At the r2SCAN level, AgGaS2 (space group Pna21) shows a formation enthalpy of -0.7 eV/atom. In experiments on AgGaS2 (I-42d), the formation enthalpy is -302.8 kJ/mol (298 K, EMF).